Computed values

r2SCAN meta-GGA gives an Li atom dissolved interstitially in amorphous Ti42Si8N50 (relaxed from the largest voids, mean over sites) (remark: not checked against measurements; a learned potential made the glass; the glass settled further at some sites) a solution energy relative to bulk Li of -1.03 eV.
PBEsol on r2SCAN geometries predicts that the point defect Ir_{Zr} in cubic zirconium mononitride (ZrN) [Fm-3m] (rich limits set by the pure elements or spontaneous vacancies, ignoring other compounds) (remark: not checked against measurements) has a heat of solution of bulk iridium at the Zr-rich limit of 5.52 eV and a heat of solution of bulk iridium at the N-rich limit of 2.55 eV.
PBEsol on r2SCAN geometries predicts that the point defect Ir_{Ti} in orthorhombic titanium disilicide (TiSi2) [Cmcm] (rich limits set by the pure elements or spontaneous vacancies, ignoring other compounds) (remark: not checked against measurements) has a heat of solution of bulk iridium at the Ti-rich limit of 2.54 eV and a heat of solution of bulk iridium at the Si-rich limit of 0.52 eV.
PBEsol on r2SCAN geometries gives an extra Ir atom in amorphous SrTiO3 (charge 0, mean over cells' lowest sites) (remark: not checked against measurements; a learned potential made the glass) a solution energy relative to bulk Ir of 3.56 eV and an insertion energy relative to an isolated Ir atom of -4.82 eV.